DFT results

compound	symmetry	method	remark	net magnetic moment [μB per atom]
ScCoRu	Imma, no. 74	PBEsol	-	0.00
La5AuTe4	I4/m, no. 87	r2SCAN+rVV10	-	0.00
Mg4SiS6	Cc, no. 9	HSE06	-	0.00
Ca4Ni2RuC5	C2/m	r²SCAN	the magnetic order is undecided	0.02